compound & symmetry & system & functional & Al's acceptor level above the valence-band top [eV] & defect's deepest level, from the nearer band edge [eV] \\
\hline
N4 Si1 Sn1 Zn2 & Pc, No. 7 & point defect Al_Si & r2SCAN+rVV10, against HSE06's band edges & 0.45 & 0.45 \\